crystal, symmetry, functional, remark, enthalpy of formation [eV atom⁻¹]
tetragonal CuPb4S2Te3, "I4mm, no. 107", WC, doubtful: it includes the strain energy of another functional's geometry, -0.3
monoclinic NaGaCl3Br, "Cc, no. 9", MACE-MPA-0 (machine-learned potential), doubtful: it relaxed to a cell whose proportions differ from the given one's by over 8%, -1.5
tetragonal AgCuZnGeTe4, "I-4, no. 82", LDA, doubtful: it includes the strain energy of another functional's geometry, 0.0
trigonal W2Mo2SeTe7, "P3m1, no. 156", LDA, doubtful: it includes the strain energy of another functional's geometry, -0.2
hexagonal UNiGa, "P-62m, no. 189", PBEsol, -, -0.2
rhombohedral Pb3Zn2Te5, "R-3m, no. 166", HSE06, doubtful: it includes the strain energy of another functional's geometry, -0.4
TaIr2, Cmmm, vdW-DF2, doubtful: it includes the strain energy of another functional's geometry, -0.6
trigonal CSe2, "P-3m1, no. 164", rev-vdW-DF2, -, 1.3
Fe3Co4Pt3, P3m1, HSE06, doubtful: it includes the strain energy of another functional's geometry, -0.1
tetragonal TaRhAu, "I4mm, no. 107", WC, doubtful: it includes the strain energy of another functional's geometry, -0.4
orthorhombic CaVS3, "Cmc2_1, no. 36", SevenNet-0 (machine-learned potential), -, -1.2
monoclinic Y2Cr2C3, "C2/m, no. 12", PET-OMat-S (machine-learned potential), -, -0.4
Tl2Al2Se3S, Pm, PBEsol, -, -0.7
cubic IrZn7, "Fm-3m, no. 225", SevenNet-l3i5 (machine-learned potential), -, -0.1
SnHg5S3Te3, Cm, PBEsol, -, -0.1
monoclinic LaPt4CuGa2, "C2/m, no. 12", SevenNet-l3i5 (machine-learned potential), -, -0.7